When an isolated slab with 6 metal-atom layers built from bulk P42/nmc HfO2 in the (001) orientation (lattice allowed to relax in the film plane, areas evaluated as cut, nothing adsorbed, axes of the 3.6 × 3.6 × 5.2 Å cell) is calculated with HSE06 on r2SCAN+rVV10 geometries (remark: not checked against measurements), the E(parent bulk) − E(monoclinic P21/c bulk) is 154.7 meV per cation.
We ran LDA on r2SCAN+rVV10 geometries on a free-standing (011) slab of polar orthorhombic (Pca21) Hf0.5Zr0.5O2 with 4 cation layers (polar axis c, Hf and Zr in alternate planes, 1×2 cell, with 1 × (O²⁻ added on the positive face and O²⁻ taken off on the negative face) per 75 Å² cell, faces named by its polarization as cut) (remark: not checked against measurements) and found that its E(parent bulk) − E(monoclinic P21/c bulk) is 43.3 meV per cation.
We ran PBEsol on r2SCAN+rVV10 geometries on a free-standing (001) slab of polar orthorhombic (Pca21) ZrO2 with 4 cation layers (polar axis along c, clean surfaces, labeled by the as-cut polarization) (remark: not checked against measurements) and found that its E(parent bulk) − E(monoclinic P21/c bulk) is 52.3 meV per cation.